First-principles data

Crystal  Space group  System  Method  Average outward relaxation of the first-neighbor shell around the defect [Å]  Greatest distance moved by any host atom [Å]
Cd$_{2}$OS  Cmc2$_{1}$, #36  neutral sulfur vacancy, calculated in a cell of 32 atoms  DFT (r2SCAN)  -0.185  0.559